the reaction 10/3 Al3Ti(s) + TiF4(g) → 13/3 TiAl2(s) + 4/3 AlF3(s) was studied in rev-vdW-DF2 (remark: this method missed its lab check, putting depositions too far uphill), where its ΔE<sub>elec</sub> of reaction equals -3.39 eV, its thermodynamic driving force as ΔG of reaction at 200 °C, each gas at 1 bar equals -2.20 eV, its thermodynamic driving force as ΔG of reaction at 300 °C, each gas at 1 bar equals -1.97 eV and its thermodynamic driving force as ΔG of reaction at 400 °C, each gas at 1 bar equals -1.75 eV.
the reaction Ru(Me-amd)2(CO)2(g) + 5 CH3CH2OH(g) → Ru(s) + 5 CH3CHO(g) + 2 CH2CO(g) + 2 N2(g) + 6 CH4(g) (Me-amd: N,N'-dimethylacetamidinate) was studied in rev-vdW-DF2 (remark: this method missed its lab check, putting depositions too far uphill), where its ΔE<sub>elec</sub> of reaction equals 2.36 eV, its thermodynamic driving force as ΔG of reaction at 200 °C, each gas at 1 bar equals -5.02 eV, its thermodynamic driving force as ΔG of reaction at 300 °C, each gas at 1 bar equals -6.32 eV and its thermodynamic driving force as ΔG of reaction at 400 °C, each gas at 1 bar equals -7.60 eV.
Within optB88-vdW//rev-vdW-DF2, the reaction MoF6(g) + (CH3)2NNH2(g) → Mo(s) + 2 HCN(g) + 6 HF(g) (remark: this method missed its lab check, putting depositions too far uphill) is found to have a ΔE<sub>elec</sub> of reaction of 4.69 eV, a thermodynamic driving force as ΔG of reaction at 200 °C, each gas at 1 bar of 0.09 eV, a thermodynamic driving force as ΔG of reaction at 300 °C, each gas at 1 bar of -0.78 eV and a thermodynamic driving force as ΔG of reaction at 400 °C, each gas at 1 bar of -1.66 eV.
the reaction 1/2 [RhCl(PF3)2]2(g) → Rh(s) + 2 PF3(g) + 1/2 Cl2(g) was studied in optB88-vdW//rev-vdW-DF2 (remark: this method missed its lab check, putting depositions too far uphill), where its ΔE<sub>elec</sub> of reaction equals 1.97 eV, its thermodynamic driving force as ΔG of reaction at 200 °C, each gas at 1 bar equals 0.31 eV, its thermodynamic driving force as ΔG of reaction at 300 °C, each gas at 1 bar equals 0.00 eV and its thermodynamic driving force as ΔG of reaction at 400 °C, each gas at 1 bar equals -0.30 eV.